Calculated properties

Compound; Symmetry; Case; Theory; Mean outward relaxation of the nearest neighbours around the defect [Å]; Largest displacement of a host atom [Å]
KBiO₃; No. 201; V_O× (2-fold site), 60-atom cell; r²SCAN; 0.105; 0.206
HfNb₂WN₄; No. 187; V_W×, 32-atom cell; r²SCAN; 0.096; 0.100
Co₂Ni₃Cu₂; No. 107; Ni_Cu× (next to 8 Cu and 4 Ni), 35-atom cell; r²SCAN; -0.013; 0.017
ordered Hf₀.₅Ti₁.₅C; No. 164; Ti_Hf×, 36-atom cell; r²SCAN; -0.034; 0.034